DFT results

crystal, symmetry, theory, result
tetragonal TiPd12Au3, #123, r2SCAN meta-GGA, ΔE_f -0.23 eV atom⁻¹
cubic Pd2ZrGa, #225, r2SCAN meta-GGA, average volume of palladium atoms by Bader partitioning 19.1 Å3; average volume of zirconium atoms by Bader partitioning 12.9 Å3; average volume of gallium atoms by Bader partitioning 14.8 Å3
Sr2Au3ZnSn4, P-4m2, r2SCAN meta-GGA, Sn 5p PDOS per atom integrated over occupied states 3.3; centre of gravity of the occupied Sn 5p states with respect to the Fermi energy -2.95 eV
rhombohedral Mn17S18, #166, r2SCAN meta-GGA, Fermi-level DOS projected onto Mn 3d orbitals (per eV per Mn atom) 0.34; Fermi-level DOS projected onto S 3p orbitals (per eV per S atom) 0.45
Ba2SnSe2S2, P21/m, r²SCAN+rVV10, hole effective mass along the b axis 0.30 m_e; hole effective mass at 8° from the normal to the bc plane 2.1 m_e; hole band mass in a direction inclined at 8° to [001] 2.5 m_e
trigonal Eu2SeBr2, #164, HSE06 hybrid DFT, theoretical smallest direct gap 2.07 eV
Y4Ni3Si, Pmm2, r2SCAN meta-GGA, ΔE_f -0.51 eV atom⁻¹
triclinic CaCo3V4O12, #1, r²SCAN+U, energy offset ΔE to the next same-spin valence band 0.12 eV